Simulation summary

a-InGaZnO4 obtained at a quenching rate of 3 K ps⁻¹, In atom (bonded to 5 O; 3.98 Å from the defect) at an O vacancy with one H 2.1 Å away (charge -1; as H on metal; the missing O was bonded to 2 In, 1 Ga and 1 Zn; the metals nearest to the vacant site are In at 1.3 Å, In at 2.1 Å, Ga at 2.3 Å, Zn at 2.7 Å and Ga at 3.4 Å) by LAK on r2SCAN geometries (remark: such values missed their lab check, which had only other elements; a learned potential made the glass; metals trap two of the electrons, and in HSE06 such forms are almost never as stable as charge +1) => indium-115 quadrupolar coupling C_Q 358 MHz
gas-phase dissociative ionization e⁻ + Hf(allyl)(NMe2)3 → Hf(NMe2)3 + allyl⁺ + 2 e⁻ by ωB97M-V//ωB97X-D3(BJ) (remark: not checked against measurements) => thermochemical threshold at 0 K 11.08 eV
hydrogen interstitial defect in a-Sn-Zn-O, Sn/Zn = 1/2, avg. over sites by HISS + transition-state theory with r2SCAN prefactors (remark: a learned potential made the glass; not checked against measurements; in r2SCAN it would probably ionise first at some sites) => log10(rate/s⁻¹) at T = 100 °C, metal-bound H hopping to another metal by the lowest-barrier path, charge -1 -1.1, log10(rate/s⁻¹) at T = 250 °C, metal-bound H hopping to another metal by the lowest-barrier path, charge -1 2.9, log10(rate/s⁻¹) at T = 400 °C, metal-bound H hopping to another metal by the lowest-barrier path, charge -1 5.2
non-crystalline In–Ga–Zn oxide with [In]:[Ga]:[Zn] = 1:4:1, Zn atom (neighbours O at 1.94, 2.02, 2.03 and 2.04 Å; nearest metal In at 3.03 Å; 2.08 Å from the defect) at an O vacancy holding one H (charge 0; as H on metal; the missing O was bonded to 2 Ga and 1 Zn; nearest metals Ga at 1.8 Å, Ga at 1.9 Å, Zn at 2.1 Å, Zn at 3.5 Å and In at 3.7 Å) by HSE06 on r2SCAN geometries (remark: not checked against measurements; a learned potential made the glass; it may ionize in a larger cell; the isotropic part lacks core polarization; this form is never the stable one in HSE06) => isotropic value of the ⁶⁷Zn hyperfine A tensor 33.3 MHz, ⁶⁷Zn hyperfine tensor eigenvalue closest to zero 29.8 MHz, ⁶⁷Zn hyperfine coupling Ayy (intermediate-magnitude principal value) 30.6 MHz, principal ⁶⁷Zn HFCC (largest in magnitude) 39.4 MHz
amorphous In-Ga-Zn oxide (In:Ga:Zn = 1:2:1), Zn atom (bonded to 4 O at 1.91 to 2.18 Å), defect-free, quenched sample 8 by r2SCAN with semicore states (remark: such values missed their lab check; a learned potential made the glass) => C_Q(⁶⁷Zn) 32.9 MHz
amorphous In-Zn-O with In:Zn = 1:3, Zn atom (bonded to 4 O; 3.47 Å from the defect) at an O vacancy (charge 0; the missing O was bonded to 2 In and 1 Zn; nearest metals Zn at 1.2 Å, In at 1.9 Å, In at 2.1 Å, Zn at 3.2 Å and Zn at 3.4 Å) by LAK on r2SCAN geometries (remark: such values missed their lab check; a learned potential made the glass) => C_Q(⁶⁷Zn) 15.8 MHz
2H-WSe2 (P63/mmc), O on Se's site next to a vacancy of Se, 2H polytype, at the measured lattice, charge -1, Cs but nearly C3v symmetry by r²SCAN => mean separation of the defect's oxygen atom from 3 neighbouring tungsten atoms 2.049 Å, net integrated spin magnetization 1 μ_B
Co substituting for Mo at the coincidence interface of tetragonal MoSi2(110) with β-Si3N4(0001), one solute atom per 0.53 nm², matched at 3:1 surface cells, rotated by 29.9°, Si3N4 strained by 3.1% and 2.8% by r²SCAN (remark: not checked against measurements; an idealized interface, with no sites tried inside the Si3N4; the fracture surfaces are metastable) => surface segregation energy of a substitutional solute from bulk MoSi2 onto the MoSi2 fracture surface (< 0 when bound) -2.39 eV
WO3 (#14), Ni_i center, each chemical potential set to the energy per atom of the pure element by HSE06 (remark: a lower state may be missing; a hybrid suits this metal reservoir poorly; not checked against measurements) => formation energy ΔEf with the Fermi level at the center of the bandgap -2.39 eV, lowest-formation-energy charge state at midgap 2 e, formation energy at the VBM for charge state +3 -6.87 eV, formation energy at the VBM for charge state +2 -5.56 eV
Si(100)-(2×1) with the dangling bond of every dimer atom saturated by one H, surface Si atom (bonded to 3 Si, and to Mn of the adsorbate; 0.1 Å above the adsorbate-free surface's top heavy atom) beside the adsorbed product of the step Si-H* + Mn(EtCp)2 → Si-Mn(EtCp)* + EtCpH, at a coverage of 0.85/nm² by HSE06 ΔSCF on r2SCAN+rVV10 geometries (remark: its lab check passed, but had no case like this; the product may have lower forms) => Si 2p3/2 BE (vs. E_vac of the adsorbate-free surface, one-point calibration to experiment) 103.63 eV, binding energy offset of the silicon 2p3/2 photoemission peak from the substrate's own peak -0.28 eV
amorphous Ga-Zn-O with Ga:Zn = 2:1, Ga atom (bonded to 4 O; 3.83 Å from the defect) at interstitial H (charge -1; as H on metal; nearest metals Ga at 1.7 Å, Zn at 1.8 Å, Ga at 2.2 Å, Zn at 3.0 Å and Ga at 3.1 Å) by r²SCAN (remark: such values missed their lab check; a learned potential made the glass; usually not the lowest form at this charge; the sign means little, as η is near 1) => C_Q (e²qQ/h) of ⁷¹Ga 20.2 MHz, quadrupolar asymmetry parameter ηQ 0.90
bare RuO2(110) surface, ordered monolayer of the alcohol C4H10O (R-OH → RO* + H*, R = butyl, H* on a surface anion), molecular coverage 3.4 nm⁻², 2 per periodic cell by BEEF-vdW on rev-vdW-DF2 geometries (remark: not checked against measurements; r2SCAN+rVV10's magnetism here may be an artefact; without spin, though the layer may be magnetic) => monolayer formation energy per molecule from the uncoated substrate and the vapor (negative values favorable) -1.45 eV